Formula, Case, Theory, Calculated minimum direct band gap [eV]
GaTeSiAs, "atomically thin sheet, 2L, θ = 180°, Te atop Si", HSE12, 1.703